First-principles data

With LDA, we obtain for monoclinic Fe2Pt2PdNi (Cm, monoclinic) (+1.2% [100] uniaxial strain) a DOS within ~0.2 eV of EF of 0.970 states/eV per atom, a spin polarisation of the electronic states near the Fermi level of -41.99 %, a maximum local spin moment of 2.782 μ_B, an energy relative to the unstrained structure of 1.307 meV/atom and a uniaxial normal stress (compression negative) of 2.818 GPa.
With PBE, we obtain for monoclinic TaRePb2Si2 (C2/m, monoclinic) a DOS within ~0.2 eV of EF of 0.349 states/eV per atom.
Calculations on orthorhombic Ni3AgCu2Bi2 (Pmm2, orthorhombic) (-2.4% [010] uniaxial strain) with LDA yield a DOS within ~0.2 eV of EF of 0.660 states/eV per atom.
With PBEsol, we obtain for orthorhombic chromium monoboride (-1.6% isotropic strain within the (001) plane) a DOS within ~0.2 eV of EF of 0.648 states/eV per atom, a mean carrier speed at the Fermi energy of 3.494 10⁵ m/s, an energy relative to the unstrained structure of 9.313 meV/atom and a mean in-plane stress σ∥ (positive = tensile) of -11.63 GPa.
Calculations on rhombohedral Ni4FeRu3 (R-3m, rhombohedral) (at 2.5 GPa) with PBEsol yield a DOS within ~0.2 eV of EF of 1.448 states/eV per atom, a spin polarisation of the electronic states near the Fermi level of -15.09 % and a maximum local spin moment of 2.526 μ_B.
With RPBE, we obtain for hexagonal TiCu (P-6m2, hexagonal) (at 10 GPa) a DOS within ~0.2 eV of EF of 1.091 states/eV per atom and a mean carrier speed at the Fermi energy of 2.886 10⁵ m/s.
With PBE, we obtain for cubic Ru2CoSn (Fm-3m, cubic) (remark: doubtful: the run may have ended in a false, metastable or unconverged electronic or spin state) a DOS within ~0.2 eV of EF of 1.413 states/eV per atom, a mean carrier speed at the Fermi energy of 1.894 10⁵ m/s and a maximum local spin moment of 0.001 μ_B.
Calculations on hexagonal CdIn2GeO6 (P-6m2, hexagonal) with PBEsol yield a DOS within ~0.2 eV of EF of 0.086 states/eV per atom.